When a 2D sheet of ordered Al₀.₇₅Ga₀.₂₅Se is calculated with AM05 (remark: doubtful), the electron affinity is 3.55 eV. We ran vdW-DF on the fluorite-type CoSi₂(111) surface (space group Fm3̄m, cubic) (15.5-Å-thick slab) and found that its density of states within about 0.2 eV of the Fermi level is 0.474 states/eV per atom. We ran PBE on a 2D sheet of AuTlI₄ (space group P2₁/c, monoclinic) (number of layers: 2) and found that its computed band gap is 0.28 eV. When W₂MoS₅Te (space group Cm, monoclinic) is calculated with GLLB-SC, the hole mass (harmonic mean over directions) is 0.833 m_e. We ran PBE on a neutral Al vacancy in GaAlAs2 (space group Pmc21) (32-atom cell) (remark: doubtful) and found that its net spin moment of the cell is 0.114 μB and its largest spin moment on one atom is 0.015 μB. When the (0001) surface of Ni2Ga3 (space group P-3m1) (9.9 Å film) is calculated with PBE, the work function is 4.26 eV. When TaTi₃Zn₂Si₂ (space group Fmm2, orthorhombic) is calculated with MACE-MPA-0 (machine-learned potential), the volume is 15.0 Å³ per atom. We ran HSE06@PBE on the Pb₃SSeTe(100) surface (space group I4mm, tetragonal) (8.7-Å-thick slab) and found that its ionization potential is 4.91 eV. When a neutral N interstitial in GaAl₂BN₄ (space group Aem2, orthorhombic) (pure-element reservoirs, 32-atom supercell) is calculated with PBEsol+D3 (remark: doubtful: it includes the strain energy of another functional's geometry), the defect formation energy is 3.58 eV. We ran PBE on Rb₂AgInCl₆ double perovskite (space group Fm3̄m, cubic) and found that its computed band gap is 0.98 eV. When the L10 NiFe(110) surface (10.7-Å-thick slab) is calculated with LDA, the net moment is 1.66 μB per atom. We ran PBE on a neutral B interstitial in MoAl12 (space group Im-3) (26-atom cell, Mo-rich) (remark: doubtful) and found that its defect formation energy is 0.91 eV. We ran PBE on Si substituting for C (site 3 of 3) in NbTi3C4 (space group Pmmm) (1 in 16) (remark: doubtful: it includes the strain energy of another functional's geometry) and found that its substitution energy is 3.31 eV. We ran GFN1-xTB (tight binding) on substitutional H in Si (space group Ia3̄, cubic) (1/32 substitution) and found that its computed gap between filled and empty levels is 0.000 eV. When a neutral Mo monovacancy in ordered W₀.₅Mo₀.₅O₃ (space group P4mm, tetragonal) (32-site supercell) is calculated with PBEsol (remark: doubtful: the moment doesn't fit the electron count, so bands are partly filled on this k-mesh), the net spin moment of the cell is 0.903 μB and the largest spin moment on one atom is 0.130 μB. We ran PBE on the MnP-type WP(100) surface (11.5-Å-thick slab) and found that its surface energy is 2.21 J/m². When SiO₂ (space group Cc, monoclinic) is calculated with LDA, the computed band gap is 5.53 eV. Experimentally, SiO2 (amorphous, fused silica) has a band gap of 9.0 eV (298 K). We ran PBEsol on the (11-20) surface of CuInO2 (space group P3m1) (3.4 Å film) and found that its mean distance to the nearest neighbour is 1.946 Å, its distance between the film's outermost nuclei is 2.223 Å and its shortest distance between two atoms is 1.868 Å. We ran PBE on the cubic ScN(001) surface (6.8-Å-thick slab) and found that its ionization potential is 3.50 eV. When the MgPbSeTe(112̄0) surface (space group R3m, rhombohedral) (6.4-Å-thick slab) is calculated with PBE, the electron affinity is 3.86 eV. We ran LDA on ordered PdAs₀.₅P₁.₅ (space group P1, triclinic) and found that its longitudinal speed of sound in a polycrystal is 5.647 km/s, its transverse speed of sound in a polycrystal is 3.087 km/s and its elastic Debye temperature is 400.6 K. We ran PBEsol on a (100) film of ZrO2 (about 8 Å thick) and found that its computed band gap is 3.59 eV. We ran PBEsol on the NaMoO₂(112̄0) surface (space group R3̄m, rhombohedral) (5.6-Å-thick slab) and found that its surface energy is 0.99 J/m². When a neutral Ga monovacancy in ordered In₀.₅Ga₀.₅N (space group P4̄m2, tetragonal) (pure-element reservoirs, 32-atom supercell) is calculated with PBE+D3(BJ) (remark: doubtful: it includes the strain energy of another functional's geometry), the defect formation energy is 7.35 eV.